Relaxed structures from a DFT study of Mn on In's site at the P core of the 90° Shockley partial in InP (F-43m)

They can include metastable forms and reference structures, such as a clean host or a free molecule. Learned potentials proposed many of the starting structures, and made any amorphous part.

The defect in the dipole's cell (In287MnP288, net moment 6 μB), relaxed in r2SCAN:
576
Lattice="20.4103 -20.5032 0.021 22.9027 20.5032 -0.0398 0 0 16.707" pbc="T T T"
P 11.418 -10.678 0.02
P 21.14 -7.264 0
P 28.313 -7.257 0
In 8.953 -6.38 0.014
In 23.551 -6.398 -0.002
In 30.715 -6.41 0.021
P 37.687 -3.928 -0.005
P 8.855 -3.82 0.014
P 30.808 -3.848 0.006
In 3.964 -2.984 0.003
In 18.932 -2.992 -0.004
P 19.356 -0.455 -0.009
In 8.18 0.419 0.043
P 36.863 2.925 -0.02
P 22.072 2.988 -0.013
In 17.377 3.901 -0.008
In 24.493 3.863 -0.016
P 31.883 6.349 0.035
P 17.439 6.442 0.003
P 24.601 6.418 -0.008
In 34.305 7.236 -0.015
In 19.833 7.282 -0.006
In 27.025 7.26 -0.004
P 12.649 9.795 -0.015
P 19.841 9.831 0.002
P 27.054 9.824 -0.008
In 15.043 10.635 0.031
In 22.237 10.693 -0.011
In 29.475 10.677 0.005
P 22.183 13.25 -0.017
P 29.442 13.243 -0.017
In 17.389 14.034 -0.007
In 24.587 14.102 -0.023
In 19.629 17.498 -0.035
P 3.549 -0.442 0.054
In 31.896 3.758 0.063
P 15.005 13.178 0.086
In 14.553 0.6 0.185
In 33.21 -3.014 0.278
P 33.971 -0.554 0.848
In 12.034 0.603 1.483
P 36.021 -0.636 1.747
P 12.751 -3.728 1.933
In 12.672 -6.313 2.03
P 30.058 -0.493 2.001
In 25.397 0.444 1.984
In 40.836 0.442 2.025
P 11.424 3.045 2.015
In 6.752 3.901 2.032
In 9.063 7.29 2.029
In 23.222 17.51 2.045
P 22.844 20.057 2.038
P 17.619 -17.511 2.081
In 20.027 -16.653 2.09
P 19.911 -14.098 2.089
P 27.084 -14.059 2.067
In 15.023 -13.278 2.094
In 22.315 -13.242 2.088
P 15.036 -10.695 2.091
P 22.287 -10.685 2.086
P 29.45 -10.675 2.076
In 31.86 -9.889 2.086
In 10.216 -9.777 2.112
In 17.462 -9.832 2.093
In 24.686 -9.82 2.086
P 31.848 -7.355 2.091
P 17.519 -7.262 2.098
P 24.725 -7.265 2.084
P 10.232 -7.187 2.1
In 19.947 -6.409 2.09
In 27.126 -6.417 2.082
P 27.235 -3.861 2.072
P 5.223 -3.821 2.103
P 20.102 -3.847 2.095
In 36.515 -3.141 2.106
In 22.53 -2.97 2.077
In 29.634 -3.031 2.084
In 7.645 -2.929 2.138
In 15.276 -2.944 2.059
P 15.881 -0.447 2.117
P 22.948 -0.429 2.055
In 4.779 0.433 2.127
In 18.266 0.432 2.1
P 4.393 2.977 2.069
P 18.503 2.985 2.081
P 25.711 2.991 2.06
In 35.531 3.698 2.07
In 28.173 3.817 2.063
In 20.902 3.854 2.08
In 13.787 3.951 2.051
P 35.505 6.305 2.064
P 21.005 6.41 2.084
P 28.244 6.388 2.079
P 13.841 6.48 2.082
In 30.682 7.227 2.125
In 16.247 7.269 2.092
In 23.408 7.278 2.081
P 16.245 9.811 2.114
P 23.437 9.838 2.08
P 30.706 9.813 2.093
In 18.637 10.666 2.091
In 25.848 10.694 2.079
P 18.584 13.215 2.091
P 25.812 13.257 2.069
In 20.969 14.088 2.074
In 28.228 14.119 2.074
P 20.837 16.643 2.053
In 34.227 -6.522 2.218
P 33.025 2.876 2.238
P 7.239 -0.386 2.252
P 34.162 -3.99 2.398
In 32.391 0.38 2.622
P 12.32 -0.431 3.874
In 28.841 0.428 4.031
In 37.076 0.414 3.978
In 11.634 -2.904 4.09
P 26.449 -0.438 4.128
P 39.568 -0.439 4.055
In 1.132 0.432 4.147
P 14.924 2.979 4.122
P 36.846 2.962 4.144
P 7.882 3.106 4.142
In 39.281 3.829 4.125
In 10.268 3.953 4.114
P 10.257 6.489 4.119
P 24.438 16.648 4.139
In 19.637 17.526 4.131
P 21.226 -17.52 4.177
In 23.622 -16.658 4.179
P 16.274 -14.111 4.177
P 23.506 -14.105 4.177
In 18.692 -13.253 4.176
In 25.898 -13.247 4.171
P 11.421 -10.689 4.193
P 18.677 -10.691 4.176
P 25.855 -10.697 4.173
In 28.252 -9.866 4.168
In 13.834 -9.779 4.17
In 21.09 -9.834 4.175
P 21.143 -7.274 4.173
P 28.252 -7.327 4.173
P 13.863 -7.191 4.151
In 30.665 -6.584 4.185
In 16.313 -6.374 4.181
In 23.549 -6.403 4.17
In 9.03 -6.255 4.192
P 30.644 -4.064 4.163
P 37.706 -3.908 4.207
P 16.432 -3.806 4.189
P 23.692 -3.847 4.165
P 9.064 -3.644 4.195
In 3.938 -2.995 4.181
In 18.902 -2.972 4.176
In 26.1 -2.984 4.158
P 3.544 -0.45 4.172
P 19.35 -0.437 4.225
In 14.719 0.414 4.201
In 21.789 0.436 4.169
P 29.357 2.948 4.181
P 22.085 2.986 4.162
In 17.316 3.838 4.163
In 24.508 3.854 4.151
P 31.879 6.343 4.24
P 17.408 6.394 4.18
P 24.616 6.417 4.162
In 34.31 7.223 4.158
In 12.655 7.299 4.168
In 19.806 7.252 4.171
In 27.038 7.275 4.162
P 12.642 9.834 4.173
P 19.828 9.806 4.175
P 27.08 9.846 4.162
In 15.051 10.623 4.21
In 22.224 10.678 4.168
In 29.503 10.722 4.172
P 22.174 13.235 4.161
P 29.508 13.307 4.156
In 17.395 14.044 4.189
In 24.575 14.091 4.155
In 31.857 3.759 4.322
P 15.025 13.159 4.261
In 8.35 0.593 4.37
In 32.933 -3.119 4.484
P 32.256 -0.634 5.125
In 10.866 0.598 5.671
P 30.177 -0.63 5.948
P 36.129 -0.502 6.139
In 40.817 0.43 6.144
In 29.591 -3.124 6.24
In 25.36 0.458 6.243
P 11.431 3.047 6.178
In 20.893 3.841 6.247
In 13.823 3.871 6.221
In 28.133 3.851 6.243
P 13.835 6.422 6.239
In 9.066 7.285 6.221
In 23.405 7.266 6.249
In 25.846 10.679 6.25
P 25.803 13.241 6.241
In 20.972 14.094 6.247
In 28.218 14.099 6.238
P 20.835 16.652 6.224
In 23.221 17.52 6.225
P 22.854 20.071 6.192
P 17.599 -17.52 6.26
In 20.014 -16.664 6.264
P 19.901 -14.106 6.268
P 27.084 -14.063 6.272
In 22.308 -13.251 6.267
In 15.069 -13.233 6.266
P 15.053 -10.662 6.255
P 22.278 -10.693 6.266
P 29.451 -10.675 6.26
In 31.855 -9.869 6.288
In 10.218 -9.781 6.28
In 17.478 -9.821 6.262
In 24.677 -9.829 6.259
P 17.531 -7.259 6.255
P 24.71 -7.276 6.262
P 31.846 -7.332 6.299
P 10.232 -7.19 6.277
In 19.956 -6.408 6.26
In 27.113 -6.447 6.264
In 12.672 -6.314 6.263
P 20.107 -3.85 6.254
P 27.194 -3.895 6.26
P 5.204 -3.848 6.259
P 12.742 -3.724 6.269
In 22.533 -2.978 6.255
In 36.506 -3.049 6.277
In 7.617 -2.94 6.261
In 15.249 -2.925 6.3
P 7.016 -0.442 6.313
P 22.947 -0.438 6.258
In 4.635 0.433 6.287
In 18.125 0.433 6.304
P 4.384 2.986 6.253
P 18.483 2.977 6.254
P 25.689 3.003 6.252
In 35.638 3.831 6.276
In 6.754 3.893 6.258
P 21 6.4 6.257
P 28.233 6.412 6.26
P 35.555 6.395 6.252
In 16.232 7.254 6.269
In 30.667 7.256 6.304
P 16.241 9.8 6.297
P 23.434 9.826 6.253
P 30.701 9.833 6.268
In 18.636 10.649 6.265
P 18.594 13.198 6.267
In 34.239 -6.523 6.368
P 15.657 -0.384 6.416
P 33.217 2.933 6.43
P 34.189 -3.983 6.487
In 33.844 0.454 6.828
P 10.571 -0.448 8.048
In 29.14 0.432 8.195
In 37.358 0.398 8.179
In 25.893 -13.2 8.347
P 25.875 -10.653 8.349
In 28.278 -9.814 8.346
P 13.895 -7.237 8.328
In 16.336 -6.404 8.35
P 16.484 -3.847 8.346
P 23.698 -3.838 8.348
In 18.932 -2.992 8.35
In 26.108 -2.959 8.343
In 11.275 -2.924 8.262
P 19.356 -0.455 8.345
P 39.75 -0.456 8.279
P 26.643 -0.431 8.259
In 1.113 0.427 8.35
In 21.766 0.44 8.33
P 36.876 2.932 8.349
P 7.933 2.986 8.323
P 22.071 2.988 8.341
P 29.392 2.975 8.31
P 14.992 3.109 8.336
In 39.287 3.845 8.325
In 10.29 3.906 8.278
In 17.377 3.901 8.345
In 24.492 3.863 8.339
P 10.255 6.448 8.302
P 24.599 6.419 8.345
In 34.308 7.237 8.349
In 12.656 7.258 8.327
In 19.833 7.281 8.347
P 12.649 9.796 8.339
P 27.053 9.825 8.345
In 22.238 10.692 8.342
P 22.184 13.25 8.337
P 29.441 13.244 8.336
In 24.588 14.102 8.33
P 24.458 16.66 8.312
In 19.637 17.492 8.322
P 21.219 -17.522 8.355
In 23.613 -16.657 8.36
P 16.278 -14.097 8.361
P 23.511 -14.099 8.356
In 18.696 -13.243 8.359
P 11.418 -10.678 8.375
P 18.675 -10.68 8.356
In 13.842 -9.811 8.352
In 21.089 -9.825 8.355
P 21.139 -7.264 8.354
P 28.306 -7.262 8.354
In 8.953 -6.379 8.367
In 23.55 -6.399 8.352
In 30.707 -6.423 8.377
P 30.785 -3.861 8.365
P 37.692 -3.93 8.355
P 8.855 -3.819 8.367
In 3.965 -2.984 8.356
P 3.548 -0.442 8.408
In 8.18 0.418 8.394
P 17.439 6.443 8.356
P 31.883 6.352 8.39
In 27.022 7.263 8.351
P 19.842 9.831 8.356
In 15.043 10.635 8.386
In 29.474 10.679 8.358
P 15.005 13.18 8.444
In 17.392 14.028 8.35
In 14.553 0.6 8.539
In 31.875 3.768 8.474
In 33.191 -3.08 8.649
P 33.932 -0.611 9.266
In 12.034 0.603 9.834
P 36.005 -0.626 10.107
P 12.751 -3.727 10.286
In 25.394 0.445 10.345
P 17.622 -17.51 10.444
In 20.029 -16.652 10.447
P 19.911 -14.097 10.445
P 27.084 -14.059 10.421
In 22.315 -13.241 10.443
P 15.036 -10.695 10.446
P 22.287 -10.685 10.44
P 29.45 -10.675 10.43
In 31.86 -9.89 10.442
In 17.462 -9.832 10.447
In 24.685 -9.82 10.441
P 31.847 -7.356 10.447
P 24.724 -7.266 10.438
In 19.946 -6.409 10.445
In 27.125 -6.418 10.439
In 12.672 -6.312 10.384
P 27.233 -3.862 10.428
P 20.102 -3.847 10.449
In 22.529 -2.97 10.433
In 15.276 -2.944 10.412
P 30.064 -0.496 10.359
P 22.946 -0.429 10.41
In 40.845 0.444 10.396
P 4.393 2.977 10.423
P 11.424 3.045 10.368
P 18.502 2.985 10.434
P 25.71 2.992 10.414
In 35.536 3.697 10.444
In 28.171 3.82 10.429
In 6.753 3.9 10.385
In 20.901 3.854 10.434
In 13.787 3.951 10.404
P 35.506 6.304 10.424
P 21.004 6.41 10.437
P 28.242 6.39 10.431
P 13.841 6.48 10.435
In 9.064 7.29 10.383
In 16.248 7.269 10.446
In 23.407 7.279 10.436
P 23.437 9.838 10.434
P 30.705 9.818 10.445
In 18.637 10.665 10.446
In 25.848 10.694 10.433
P 18.586 13.214 10.448
P 25.812 13.257 10.423
In 20.971 14.086 10.428
In 28.228 14.12 10.427
P 20.84 16.641 10.41
In 23.225 17.509 10.4
P 22.85 20.057 10.395
In 15.024 -13.278 10.452
In 10.216 -9.776 10.468
P 17.519 -7.262 10.452
P 10.232 -7.186 10.454
P 5.223 -3.821 10.457
In 36.511 -3.139 10.459
In 29.632 -3.031 10.454
In 7.645 -2.929 10.491
P 15.881 -0.447 10.471
In 4.78 0.433 10.481
In 18.266 0.432 10.454
In 30.679 7.233 10.482
P 16.246 9.811 10.469
In 34.227 -6.524 10.581
P 7.24 -0.386 10.604
P 33.029 2.875 10.611
P 34.161 -3.992 10.776
In 32.372 0.394 11.061
P 12.317 -0.43 12.227
In 11.634 -2.904 12.444
P 39.564 -0.441 12.41
In 28.847 0.429 12.393
In 37.06 0.396 12.404
P 21.229 -17.52 12.533
In 23.624 -16.657 12.534
P 16.272 -14.115 12.533
P 23.507 -14.104 12.531
In 18.689 -13.255 12.532
In 25.899 -13.245 12.525
P 11.421 -10.688 12.546
P 18.677 -10.692 12.53
P 25.857 -10.695 12.527
In 28.253 -9.862 12.523
In 13.833 -9.779 12.526
In 21.089 -9.834 12.529
P 21.143 -7.275 12.527
P 28.256 -7.323 12.527
P 13.863 -7.191 12.505
In 30.669 -6.575 12.542
In 16.313 -6.374 12.535
In 23.549 -6.403 12.525
In 9.03 -6.254 12.545
P 30.662 -4.057 12.521
P 16.432 -3.807 12.543
P 23.693 -3.847 12.52
P 9.064 -3.643 12.549
In 3.939 -2.996 12.535
In 18.902 -2.972 12.53
In 26.101 -2.983 12.516
P 3.548 -0.45 12.527
P 26.454 -0.438 12.482
In 1.136 0.433 12.504
In 21.789 0.436 12.525
P 14.924 2.979 12.475
P 22.084 2.986 12.516
P 29.367 2.951 12.533
P 36.841 2.95 12.513
P 7.883 3.106 12.496
In 17.316 3.838 12.516
In 39.27 3.824 12.486
In 24.507 3.854 12.506
In 10.269 3.954 12.467
P 17.409 6.393 12.533
P 24.616 6.417 12.516
P 10.258 6.489 12.473
In 34.307 7.223 12.52
In 12.655 7.299 12.522
In 19.806 7.252 12.525
In 27.039 7.275 12.518
P 12.642 9.834 12.528
P 19.829 9.806 12.529
P 27.08 9.846 12.516
In 22.224 10.677 12.523
In 29.503 10.724 12.526
P 22.175 13.234 12.516
P 29.508 13.309 12.51
In 17.393 14.05 12.542
In 24.576 14.091 12.509
P 24.44 16.647 12.494
In 19.635 17.526 12.487
P 37.704 -3.904 12.56
P 19.35 -0.437 12.579
In 14.717 0.414 12.554
P 31.876 6.351 12.589
In 15.052 10.623 12.565
P 15.026 13.157 12.62
In 8.35 0.594 12.722
In 31.878 3.768 12.719
In 32.934 -3.059 12.857
P 32.323 -0.581 13.543
In 10.868 0.599 14.029
P 30.205 -0.626 14.291
P 36 -0.512 14.496
In 40.814 0.426 14.5
P 11.431 3.048 14.532
P 22.853 20.071 14.545
P 17.598 -17.523 14.614
In 20.011 -16.665 14.619
P 19.901 -14.106 14.622
P 27.084 -14.063 14.626
In 22.307 -13.251 14.621
In 15.054 -13.244 14.62
P 15.05 -10.67 14.609
P 22.279 -10.692 14.62
P 29.451 -10.675 14.614
In 31.855 -9.868 14.642
In 10.218 -9.78 14.633
In 17.474 -9.824 14.616
In 24.678 -9.827 14.613
P 17.53 -7.261 14.609
P 24.713 -7.274 14.616
P 10.232 -7.188 14.63
In 19.955 -6.409 14.614
In 27.117 -6.442 14.618
In 12.671 -6.314 14.616
P 20.107 -3.851 14.607
P 27.204 -3.891 14.614
P 5.205 -3.848 14.614
P 12.742 -3.724 14.622
In 29.602 -3.113 14.592
In 22.533 -2.978 14.61
In 36.505 -3.016 14.625
In 7.618 -2.942 14.616
P 22.949 -0.439 14.612
In 4.638 0.433 14.641
In 25.364 0.457 14.599
P 4.385 2.986 14.607
P 18.483 2.977 14.607
P 25.69 3.002 14.604
In 20.893 3.841 14.602
In 28.137 3.846 14.595
In 35.563 3.792 14.629
In 6.756 3.894 14.612
In 13.823 3.871 14.574
P 13.835 6.422 14.593
P 21 6.4 14.61
P 28.235 6.41 14.613
P 35.546 6.374 14.605
In 9.066 7.286 14.575
In 16.232 7.253 14.623
In 23.406 7.266 14.603
P 23.434 9.826 14.608
P 30.701 9.835 14.621
In 18.635 10.651 14.618
In 25.847 10.679 14.604
P 18.593 13.2 14.619
P 25.804 13.241 14.595
In 20.97 14.095 14.601
In 28.218 14.098 14.592
P 20.834 16.652 14.579
In 23.22 17.52 14.579
P 31.847 -7.333 14.653
In 34.236 -6.509 14.721
In 15.248 -2.924 14.653
P 7.019 -0.442 14.667
In 18.124 0.433 14.658
In 30.67 7.257 14.658
P 16.242 9.798 14.65
P 34.193 -3.979 14.839
P 15.656 -0.384 14.769
P 33.182 2.827 14.761
Mn 33.838 0.459 15.204
P 10.571 -0.448 16.404
In 29.162 0.43 16.521
In 37.312 0.383 16.483
In 11.276 -2.925 16.616
P 39.725 -0.454 16.623
P 26.654 -0.43 16.611
In 10.29 3.906 16.632
P 21.22 -17.522 16.707
In 23.613 -16.656 16.713
P 16.275 -14.1 16.712
P 23.512 -14.098 16.709
In 18.692 -13.245 16.712
In 25.894 -13.198 16.7
P 18.674 -10.681 16.709
P 25.877 -10.65 16.702
In 13.842 -9.812 16.703
In 21.088 -9.826 16.707
In 28.281 -9.809 16.699
P 13.895 -7.237 16.681
In 16.336 -6.405 16.702
P 16.484 -3.847 16.699
P 23.701 -3.838 16.7
In 26.111 -2.955 16.693
In 1.113 0.427 16.702
In 21.767 0.44 16.682
P 7.933 2.986 16.678
P 29.399 2.975 16.66
P 14.992 3.109 16.69
In 39.269 3.839 16.672
P 10.255 6.447 16.656
In 12.656 7.258 16.681
P 24.457 16.66 16.666
